Task: estimate the r²SCAN+rVV10 result for a-C0.65Si0.17N0.11H0.07 (2.891 g/cm3) (remark: a learned potential made the glass; the alloy has partly unmixed; this method failed its lab check; its conductivities tend to be low).
Answer: Allen-Feldman thermal conductivity (100 K) 0.449 W/(m K), Allen-Feldman thermal conductivity (150 K) 0.779 W/(m K), Allen-Feldman thermal conductivity (200 K) 1.07 W/(m K), Allen-Feldman thermal conductivity (250 K) 1.30 W/(m K), Allen-Feldman thermal conductivity (400 K) 1.74 W/(m K) and Allen-Feldman thermal conductivity (500 K) 1.90 W/(m K)

Q: What does HSE06 give for Al on Zr's site in amorphous ZrO2 (remark: this method missed its lab check; a learned potential made the glass)?
A: The standard deviation over sites of the vertical level above valence band (charge 0 to -1) is 0.25 eV.

Q: What does r²SCAN+rVV10 give for amorphous In95Zn5 oxide (remark: a learned potential made the glass)?
A: The mean Born charge (In) is 3.24 e, the mean Born charge (O) is -2.16 e and the mean Born charge (Zn) is 2.19 e.

Task: estimate the r²SCAN+rVV10 result for amorphous Ta46Si36Hf18 oxide (remark: a learned potential made the glass).
Answer: density 5.814 g/cm³, Young's modulus 78.924 GPa, mean coordination of the cations 4.995, mean bond length 1.873 Å and formation energy -3.088 eV/atom

Q: What does r²SCAN+rVV10 give for a-Ta2O5-SiO2-PbO (32.1 mol% SiO2 and 15.3 mol% PbO, balance Ta2O5) (remark: a learned potential made the glass; this method failed its lab check; its conductivities tend to be low)?
A: The Allen-Feldman thermal conductivity at 300 K is 0.576 W/(m K) and the thermal diffusivity at 300 K is 0.285 mm²/s.

Q: What does a learned potential give for a-Si0.5Al0.24Sc0.17Y0.09OxNy (N/(N+O) = 0.29)?
A: The density is 3.174 g/cm³, the number density is 80.906 atoms/nm³ and the mean coordination of the cations is 4.573.

Task: estimate the r²SCAN+rVV10 result for a-Si0.24B0.2C0.38N0.18 (3.048 g/cm3) (remark: a learned potential made the glass; this method failed its lab check; its conductivities tend to be low).
Answer: Allen-Feldman thermal conductivity (600 K) 2.05 W/(m K)

Q: What does r²SCAN+rVV10 give for a-Ga2O3-SiO2-WO3 (34.2 mol% Ga2O3 and 25.5 mol% WO3, balance SiO2) (remark: a learned potential made the glass)?
A: The Cahill-Pohl minimum thermal conductivity at 300 K is 0.76 W/(m K), the Cahill-Pohl minimum thermal conductivity at high temperature is 0.81 W/(m K), the longitudinal speed of sound is 3.95 km/s and the transverse speed of sound is 2.34 km/s.

Task: estimate the r²SCAN with HSE06's shift result for a-Hf0.52Al0.48OxNy (N/(N+O) = 0.46) (remark: a learned potential made the glass).
Answer: computed Tauc gap 3.659 eV and refractive index at 633 nm 2.229

Q: What does r²SCAN+rVV10 give for a-HfO2-Ta2O5-TeO2 (41.8 mol% TeO2 and 13 mol% Ta2O5, balance HfO2) (remark: a learned potential made the glass)?
A: The harmonic heat capacity (100 K) is 0.138 J/(g K), the harmonic heat capacity (150 K) is 0.199 J/(g K), the harmonic heat capacity (200 K) is 0.244 J/(g K), the harmonic heat capacity (250 K) is 0.279 J/(g K), the harmonic heat capacity (300 K) is 0.305 J/(g K) and the harmonic heat capacity (400 K) is 0.338 J/(g K).

Task: estimate the r²SCAN with HSE06's shift result for amorphous Hf50Ta50 oxide (remark: a learned potential made the glass).
Answer: computed Tauc gap 4.682 eV and refractive index at 633 nm 2.146

Task: estimate the r²SCAN+rVV10 result for a-SnO2-Al2O3-ZnO (25 mol% ZnO and 13.6 mol% Al2O3, balance SnO2) (remark: a learned potential made the glass).
Answer: electronic dielectric constant 3.90 and static dielectric constant 13.9

Task: estimate the r²SCAN+rVV10 result for a-TiO2-HfO2-WO3-Ta2O5 (32.5 mol% HfO2, 15.7 mol% WO3 and 4.7 mol% Ta2O5, balance TiO2) (remark: a learned potential made the glass).
Answer: density 6.33 g/cm³

Task: estimate the r²SCAN+rVV10 result for a-Si0.94N0.06 (2.399 g/cm3) (remark: a learned potential made the glass; this method failed its lab check; its conductivities tend to be low).
Answer: Allen-Feldman thermal conductivity at 300 K 0.780 W/(m K) and thermal diffusivity at 300 K 0.449 mm²/s

Task: estimate the r2SCAN result for a-As23Sb34Se43 (remark: a learned potential made the glass).
Answer: static dielectric constant 25.159

Q: What does r²SCAN+rVV10 give for amorphous Ga2O3-doped SiO2 (24.2 mol% Ga2O3) (remark: a learned potential made the glass; the cells have voids)?
A: The density is 2.98 g/cm³.

Task: estimate the r²SCAN+rVV10 result for amorphous Hf70Ga30 oxide (remark: a learned potential made the glass; this method failed its lab check; its conductivities tend to be low).
Answer: Allen-Feldman thermal conductivity (600 K) 0.942 W/(m K)

Q: What does r²SCAN+rVV10 give for a-Zr0.91Y0.09O1.955 (remark: a learned potential made the glass)?
A: The Cahill-Pohl minimum thermal conductivity at 300 K is 1.1 W/(m K), the Cahill-Pohl minimum thermal conductivity at high temperature is 1.3 W/(m K), the longitudinal speed of sound is 6.21 km/s and the transverse speed of sound is 3.24 km/s.

Q: What does r²SCAN+rVV10 give for amorphous Si58H42 at 1.881 g/cm³ (remark: a learned potential made the glass)?
A: The mean Born charge (H) is -0.56 e and the mean Born charge (Si) is 0.40 e.

Task: estimate the r²SCAN+rVV10 result for a-Si0.7Ca0.24Ba0.06OxNy (N/(N+O) = 0.68) (remark: a learned potential made the glass; this method failed its lab check; its conductivities tend to be low).
Answer: Allen-Feldman thermal conductivity at 300 K 0.948 W/(m K) and thermal diffusivity at 300 K 0.475 mm²/s

Q: What does r²SCAN+rVV10 give for amorphous Ti61Ta28Nb6Ba5 oxide (remark: a learned potential made the glass)?
A: The harmonic heat capacity (100 K) is 0.178 J/(g K), the harmonic heat capacity (150 K) is 0.274 J/(g K), the harmonic heat capacity (200 K) is 0.350 J/(g K), the harmonic heat capacity (250 K) is 0.408 J/(g K), the harmonic heat capacity (300 K) is 0.452 J/(g K) and the harmonic heat capacity (400 K) is 0.508 J/(g K).

Task: estimate the r²SCAN+rVV10 result for amorphous Si56N44 at 2.637 g/cm³ (remark: a learned potential made the glass).
Answer: electronic dielectric constant 7.40 and static dielectric constant 11.5

Task: estimate the r²SCAN+rVV10 result for amorphous Hf46Si36Zr18 oxide (remark: a learned potential made the glass; this method failed its lab check; its conductivities tend to be low).
Answer: Allen-Feldman thermal conductivity (100 K) 0.344 W/(m K), Allen-Feldman thermal conductivity (150 K) 0.469 W/(m K), Allen-Feldman thermal conductivity (200 K) 0.563 W/(m K), Allen-Feldman thermal conductivity (250 K) 0.632 W/(m K), Allen-Feldman thermal conductivity (400 K) 0.752 W/(m K) and Allen-Feldman thermal conductivity (500 K) 0.794 W/(m K)

Q: What does r²SCAN+rVV10 give for a-Hf0.89Al0.11O1.945 (remark: a learned potential made the glass)?
A: The Cahill-Pohl minimum thermal conductivity at 300 K is 0.91 W/(m K), the Cahill-Pohl minimum thermal conductivity at high temperature is 1.0 W/(m K), the longitudinal speed of sound is 4.73 km/s and the transverse speed of sound is 2.46 km/s.

Q: What does r²SCAN+rVV10 give for a-Ga17Ge28Se55 (remark: a learned potential made the glass)?
A: The density is 4.75 g/cm³.

Task: estimate the r²SCAN with HSE06's shift result for amorphous Ge16Sb10As6S68 (remark: a learned potential made the glass).
Answer: refractive index at 1550 nm 2.227

Task: estimate the r²SCAN+rVV10 result for a-Si0.92B0.08OxNy (N/(N+O) = 0.92) (remark: a learned potential made the glass).
Answer: mean Born charge (B) 2.10 e, mean Born charge (N) -2.42 e, mean Born charge (O) -2.07 e and mean Born charge (Si) 3.31 e

Q: What does r2SCAN give for amorphous Mo72Si12Ti16 alloy (remark: a learned potential made the glass)?
A: The Kubo-Greenwood resistivity at 300 K is 132 μΩ cm.

Task: estimate the HSE06 result for a substitutional silver impurity at the silicon site in a-Hf0.1818Si0.1818N0.1818O0.4545 (mean of the individual site values) (remark: this method missed its lab check in oxides; a learned potential made the glass).
Answer: vertical level above valence band (charge 0 to -1) 2.75 eV, vertical level below conduction band (charge 0 to -1) 1.59 eV, vertical level above valence band (charge -2 to -1) 0.73 eV, vertical level below conduction band (charge -2 to -1) 3.60 eV, vertical level above valence band (charge -2 to -3) 3.32 eV and vertical level below conduction band (charge -2 to -3) 1.07 eV

Q: What does r²SCAN+rVV10 give for amorphous Ge36Se42S22 (remark: a learned potential made the glass; this method failed its lab check; its conductivities tend to be low)?
A: The Allen-Feldman thermal conductivity (600 K) is 0.168 W/(m K).

Task: estimate the r²SCAN with HSE06's shift result for a-Si0.77Y0.23O1.885 (remark: a learned potential made the glass).
Answer: computed Tauc gap 6.649 eV and refractive index at 633 nm 1.594

Q: What does r²SCAN+rVV10 give for amorphous Ge16Te63Se21 (remark: a learned potential made the glass; this method failed its lab check; its conductivities tend to be low)?
A: The Allen-Feldman thermal conductivity (100 K) is 0.117 W/(m K), the Allen-Feldman thermal conductivity (150 K) is 0.121 W/(m K), the Allen-Feldman thermal conductivity (200 K) is 0.122 W/(m K), the Allen-Feldman thermal conductivity (250 K) is 0.123 W/(m K), the Allen-Feldman thermal conductivity (400 K) is 0.124 W/(m K) and the Allen-Feldman thermal conductivity (500 K) is 0.124 W/(m K).